Simulation summary

[anisotropic Eliashberg theory in r2SCAN] Zr₈C₂N₃ (C2/m): T_c (anisotropic Eliashberg, r2SCAN) = 1.4 K
[anisotropic Eliashberg theory in r2SCAN] ZnNiLa₂ (P2₁/m): T_c (anisotropic Eliashberg, r2SCAN) = 1.7 K
[anisotropic Eliashberg theory in r2SCAN] NiWB₂ (Pnma): T_c (anisotropic Eliashberg, r2SCAN) = 0.0 K
[anisotropic Eliashberg theory in r2SCAN] MgSc₂O (P6₃/mmc): T_c (anisotropic Eliashberg, r2SCAN) = 0.2 K
[anisotropic Eliashberg theory in r2SCAN] InPt₂Y (P6₃/mmc): T_c (anisotropic Eliashberg, r2SCAN) = 0.4 K
[anisotropic Eliashberg theory in r2SCAN] Hf8C3N2 (C2/m): T_c (anisotropic Eliashberg, r2SCAN) = 0.1 K
[anisotropic Eliashberg theory in r2SCAN] Zn₆Ru (Fm-3m): T_c (anisotropic Eliashberg, r2SCAN) = 1.3 K
[anisotropic Eliashberg theory in r2SCAN] AcIr3Ga2 (P6/mmm): T_c (anisotropic Eliashberg, r2SCAN) = 4.9 K